Formula; Space group; Case; Functional; Remark; Result; expt.
orthorhombic Ga1 N3 Sc1 Y1; Imm2; -; r²SCAN; -; mean atomic volume 12.0 Å³ per atom; -
rhombohedral Al1 O6 Sc3; R3; -; rSCAN; -; theoretical minimum direct band gap 4.940 eV; -
orthorhombic Si4 Ta1 Ti1; F222; external pressure of 8 GPa; MACE-MPA-0 (machine-learned potential); -; mean atomic volume 13.8 Å³ per atom; -
trigonal S4 Se2 Sn2 Ti1; P-3m1; (0001) in-plane biaxial strain of -0.8%; PBE+D3(BJ); -; strain component in the direction normal to (0001) 0.577 %; -
tetragonal ordered CdS0.8Te0.2; I4/m; -; GGA-PBEsol; doubtful; DOS within ~0.2 eV of E_F 0.130 states/eV per atom; -
orthorhombic ordered Hf0.5Zr0.5O2; Pmmn; external pressure of 4.5 GPa; GGA-PBEsol; -; effective mass of electrons 0.86 m₀; -
monoclinic Al1 In2 P3; Cc; -; GGA-PBEsol; -; "lattice parameter a 12.14 Å; unit-cell parameter b 7.007 Å; unit-cell parameter c 7.775 Å; theoretical density 4.106 g/cm^3; average nearest-neighbor distance 2.421 Å; β (conventional cell) 121.3 deg"; -
monoclinic C1 O8 Si3; C2/m; external pressure of 4 GPa; HSE06@PBE; -; theoretical energy gap 5.23 eV; -
boron antimonide (BSb); -; sheet; LAK; -; enthalpy of formation 0.82 eV per atom; -
trigonal cadmium(II) fluoride (CdF2); P3_121; -; r²SCAN; -; energy difference ΔE with respect to the P6222 phase -156.9 meV atom⁻¹; -
Cs6VSiF14; Cmmm; -; r²SCAN; -; magnetic moment 0.05 μ_B/atom; -
tetragonal C3 Ge2 Si5; I-4m2; under biaxial strain of +1.6% in the (001) plane, other dimensions fixed; GGA-PBEsol; -; "average nearest-neighbor distance 2.038 Å; distance from germanium to the closest atom in its first coordination shell 2.331 Å; maximum first-shell Ge–neighbour separation r_max 2.338 Å"; -
filled skutterudite LaFe4Sb12; -; -; GGA-PBEsol; -; magnetic moment 0.05 μ_B/atom; -
rhombohedral LN (LiNbO3); R3m; -; GGA-PBE; -; "lattice parameter a 5.554 Å; unit-cell parameter c 7.121 Å; theoretical density 3.871 g/cm^3; average nearest-neighbor distance 1.899 Å; closest interatomic contact involving niobium 1.871 Å"; LiNbO3 (R3c): density = 4.7 g/cm³ (single crystal, Li-deficient)
HfW2CN2; P-3m1; -; GGA-PBE; -; DOS within ~0.2 eV of E_F 0.421 states/eV per atom; -
trigonal Ta1 Ti1; P3m1; external pressure of 1.5 GPa; GGA-PBEsol; -; mean atomic volume 17.3 Å³ per atom; -